Computed values

Q: What does r²SCAN give for IrNi2 (space group Cmcm)?
A: The bulk modulus K is 239 GPa.

Task: estimate the r²SCAN result for ScCu3O6 (space group C2/m).
Answer: bulk modulus K 89 GPa

Q: What does r²SCAN give for Sc5O2 (space group C2/m)?
A: The bulk modulus K is 93 GPa.

Q: What does r²SCAN give for OsSi2 (space group Cmce)?
A: The bulk modulus K is 221 GPa.

Task: estimate the r²SCAN+rVV10 result for Ta2Hf3Ge3 (space group P63/mcm).
Answer: bulk modulus K 167 GPa

Task: estimate the GGA-PBEsol result for CrGe2 (space group I4/mmm).
Answer: bulk modulus K 163 GPa

Task: estimate the r²SCAN result for MnAl2Si (space group P42/mnm).
Answer: bulk modulus K 131 GPa

Task: estimate the r²SCAN result for PbSb2O6 (space group P-31m).
Answer: bulk modulus K 106 GPa

In the lab, CdSe (P63mc) shows a bulk modulus of 54 GPa (polycrystal, 298 K).
Task: estimate the r²SCAN+rVV10 result for zinc-blende CdSe (space group F-43m).
Answer: bulk modulus K 54 GPa

Q: What does r²SCAN give for La3GaO6 (space group Cmc21)?
A: The bulk modulus K is 124 GPa.

Task: estimate the r²SCAN result for SnZn2Zr (space group P4/mmm).
Answer: bulk modulus K 103 GPa

Task: estimate the r²SCAN result for In2Y4O (space group I4/mmm).
Answer: bulk modulus K 71 GPa